Calculated properties

Crystal	Space group	Case	Theory	Result
tetragonal SiIn	I-4m2, No. 119	-	rSCAN	ΔEf 0.5 eV per atom
rhombohedral Sn2LaTaO6	R-3, No. 148	-	DFT (PBE)	electron effective mass m* 0.46 m0
orthorhombic InGaAl2PAs3	Amm2, No. 38	-	DFT (PBEsol)	volume 23 Å³ per atom
Mg2TiSiO6	R3	+1% uniaxial strain along [0001]	rigid-ion Morse (force field)	ΔE vs. the undeformed cell 0.807 meV atom⁻¹; axial stress under uniaxial loading (tensile positive) 2.645 GPa